Simulation summary

Within PBEsol, YScIn$_{2}$N$_{4}$ (No. 123) (under biaxial strain of +2.4% in the (001) plane) (remark: without LO-TO splitting) is found to have a maximum zone-center phonon frequency (no LO-TO splitting) of 528 cm^-1.

Within HSE06, LiTaTe$_{2}$ (No. 194) (remark: without LO-TO splitting) is found to have a maximum zone-center phonon frequency (no LO-TO splitting) of 343 cm^-1.

ScWB2 (Amm2) was studied in PBEsol (remark: without LO-TO splitting), where its maximum zone-center phonon frequency (no LO-TO splitting) equals 736 cm^-1.

RbMg$_{4}$P$_{2}$Bi (No. 123) was studied in PBEsol (remark: without LO-TO splitting), where its maximum zone-center phonon frequency (no LO-TO splitting) equals 320 cm^-1.

W2Al (I4/mcm) was studied in HSE06 (remark: without LO-TO splitting), where its maximum zone-center phonon frequency (no LO-TO splitting) equals 550 cm^-1.

Ca2SnGeSe4 (P2/m) (-1.5% biaxial strain in the (001) plane) was studied in HSE06 (remark: without LO-TO splitting), where its maximum zone-center phonon frequency (no LO-TO splitting) equals 225 cm^-1.

Within r2SCAN, CsK4CuO2Se (P4/mmm) (remark: without LO-TO splitting) is found to have a maximum zone-center phonon frequency (no LO-TO splitting) of 637 cm^-1.

Tl$_{2}$Na$_{2}$TiTe$_{4}$ (No. 21) was studied in PBEsol (remark: without LO-TO splitting), where its maximum zone-center phonon frequency (no LO-TO splitting) equals 286 cm^-1.

MnZnSn (No. 129) was studied in PBEsol (remark: not the ground state; without LO-TO splitting), where its maximum zone-center phonon frequency (no LO-TO splitting) equals 247 cm^-1.

Mo$_{6}$RuAl (No. 200) was studied in PBEsol (remark: without LO-TO splitting), where its maximum zone-center phonon frequency (no LO-TO splitting) equals 341 cm^-1.

ordered Rb$_{0.5}$K$_{0.5}$O$_{3}$ (No. 12) was studied in PBEsol (remark: without LO-TO splitting), where its maximum zone-center phonon frequency (no LO-TO splitting) equals 1338 cm^-1.

MgGa2Se2Te2 (C2) (+2% biaxial strain in the (100) plane, other dimensions held) was studied in r2SCAN (remark: without LO-TO splitting), where its maximum zone-center phonon frequency (no LO-TO splitting) equals 252 cm^-1.

AuAsS2 (Pm) was studied in rev-vdW-DF2 (remark: without LO-TO splitting), where its maximum zone-center phonon frequency (no LO-TO splitting) equals 389 cm^-1.

Within HISS, CaPdCu$_{4}$ (No. 216) (remark: without LO-TO splitting) is found to have a maximum zone-center phonon frequency (no LO-TO splitting) of 269 cm^-1.

Ba$_{2}$AlO$_{3}$Cl (No. 129) was studied in r2SCAN+D3(BJ) (remark: without LO-TO splitting), where its maximum zone-center phonon frequency (no LO-TO splitting) equals 715 cm^-1.

Within r2SCAN, CoRh$_{4}$Ti$_{5}$ (No. 123) (remark: without LO-TO splitting) is found to have a maximum zone-center phonon frequency (no LO-TO splitting) of 298 cm^-1.